Computed values

Zr$_2$PtAl$_3$ (space group P6$_3$/mmc, #194) was studied in DFT (r2SCAN), where its plasma frequency equals 2.88 eV, its rms Fermi velocity equals 3.10 ×10⁵ m/s, its resistivity times mean free path equals 20.7 ×10⁻¹⁶ Ω m², its lowest plasma frequency equals 1.89 eV, its highest plasma frequency equals 4.21 eV and its resistivity times mean free path along best axis equals 10.8 ×10⁻¹⁶ Ω m². Within DFT (r2SCAN), BaMgIn11 (space group C2/m) is found to have a plasma frequency of 5.32 eV, a rms Fermi velocity of 8.54 ×10⁵ m/s, a resistivity times mean free path of 15.7 ×10⁻¹⁶ Ω m², a lowest plasma frequency of 5.20 eV, a highest plasma frequency of 5.56 eV and a resistivity times mean free path along best axis of 14.7 ×10⁻¹⁶ Ω m².